## Fe2O3 (space group R-3c), (10-11) surface, 7.8 Å film
vdW-DF-C09 results
work function Φ: 5.10 eV
expt.: Fe2O3 (γ, spinel type, Fd-3m): work function 3.9 eV

## BiSbSTe2, Sb_Te^{0} defect (next to 1 Bi and 2 Sb) in a sheet, periodic cell with 20 atoms
PBEsol results
work function Φ: 5.27 eV

## cubic BiNa3(1 1 0) surface, 10.8 Å thick
PBEsol+D3(BJ) results
work function Φ: 3.37 eV

## Cu2Ca3O4Cl2(1 0 1) surface (space group I4/mmm), 7.6 Å thick
PBE results
work function Φ: 5.36 eV

## HfWVC3 (hafnium tungsten vanadium carbide) (space group P3m1), (11-20) surface, 4.7 Å thick
PBE results
work function Φ: 4.06 eV

## BiTaS4 (space group Cm), sheet, 4 layers
r2SCAN results
work function Φ: 6.31 eV

## BaSi, (100) film, about 8 Å thick
PBEsol results
work function Φ: 3.10 eV

## rock-salt TiN (space group Fm-3m), (001) surface, 10.4 Å film
r2SCAN results
work function Φ: 2.67 eV
expt.: TiN (Fm-3m): work function 3.74 eV (approximate value)